Ca3Ag3Ga8 (Immm) was studied in r²SCAN, where its shear modulus equals 42 GPa and its Young's modulus equals 106 GPa.
Within r²SCAN+rVV10, BiSe2 (C2/m) is found to have a shear modulus of 15 GPa and a Young's modulus of 40 GPa.
Within r²SCAN, Nd(OH)2Cl (P21/m) is found to have a shear modulus of 31 GPa and a Young's modulus of 79 GPa.
CsPbIBr2 (P4/mbm) was studied in r²SCAN+rVV10, where its shear modulus equals 9 GPa and its Young's modulus equals 23 GPa.
Cu2Al2Se3S (C2) was studied in r²SCAN, where its shear modulus equals 33 GPa and its Young's modulus equals 87 GPa.
Within r²SCAN, Zr3AlN (Cmcm) is found to have a shear modulus of 97 GPa and a Young's modulus of 239 GPa.
Within r²SCAN, Mn3Pt (P63/mmc) is found to have a shear modulus of 66 GPa and a Young's modulus of 167 GPa.
AgHg3Cd8Se12 (P1) was studied in r²SCAN+rVV10, where its shear modulus equals 10 GPa and its Young's modulus equals 29 GPa.
Hf4Cd2O (C2/m) was studied in r²SCAN, where its shear modulus equals 61 GPa and its Young's modulus equals 157 GPa.
Fe19Si12O48 (P-1) was studied in r²SCAN+U, where its shear modulus equals 65 GPa and its Young's modulus equals 168 GPa.
LiTi7N8 (Pmmm) was studied in r²SCAN, where its shear modulus equals 196 GPa and its Young's modulus equals 474 GPa.
Ta2Nb3B6 (Cmmm) was studied in r²SCAN, where its shear modulus equals 221 GPa and its Young's modulus equals 529 GPa.
Pr3Ga5O12 garnet was studied in r²SCAN, where its shear modulus equals 82 GPa and its Young's modulus equals 211 GPa.
Sc4SnTe4 (C2/m) was studied in r²SCAN, where its shear modulus equals 30 GPa and its Young's modulus equals 74 GPa.
Sr2Zn3 (Immm) was studied in r²SCAN, where its shear modulus equals 12 GPa and its Young's modulus equals 31 GPa.
Within r²SCAN, NiCrO4 (Cmcm) is found to have a shear modulus of 57 GPa and a Young's modulus of 140 GPa.